Computed values

HISS predicts that an O dangling bond (backed by one Si) with Cl in place of the O near the interface of SiO2 on Si(001) (depth in a-SiO2 = 4.0 Å, relative to interface 1) (remark: one site in one model; shallow levels aren't counted) has a stable charge across the gap of Si of 0.00 e.